ZnCd2S3 (Imm2, no. 44), under 3 GPa pressure by HSE06@PBE -> calculated smallest direct gap 2.303 eV